At the RPBE//rev-vdW-DF2 level, the reaction 2 Al(CH3)3(g) + WO2Cl2(g) → W(s) + 2 AlCl(g) + 2 CO(g) + 3 H2(g) + 4 CH3(g) (remark: this method missed its lab check, putting depositions too far uphill) shows a reaction energy without zero-point or thermal corrections of 12.38 eV, a thermodynamic driving force as ΔG of reaction at 200 °C, each gas at 1 bar of 6.45 eV, a thermodynamic driving force as ΔG of reaction at 300 °C, each gas at 1 bar of 5.42 eV and a thermodynamic driving force as ΔG of reaction at 400 °C, each gas at 1 bar of 4.40 eV.

According to rev-vdW-DF2, the reaction Cu(hfac)(vtms)(g) + 7/2 N2O(g) → Cu(s) + vtms(g) + 5/4 CF4(g) + 7/4 CO2(g) + 2 CO(g) + 7/2 N2(g) + HF(g) (hfac: hexafluoroacetylacetonate, vtms: vinyltrimethylsilane, SiC5H12) (remark: this method missed its lab check, putting depositions too far uphill) has a reaction energy without zero-point or thermal corrections of -7.12 eV, a thermodynamic driving force as ΔG of reaction at 200 °C, each gas at 1 bar of -12.00 eV, a thermodynamic driving force as ΔG of reaction at 300 °C, each gas at 1 bar of -12.92 eV and a thermodynamic driving force as ΔG of reaction at 400 °C, each gas at 1 bar of -13.84 eV.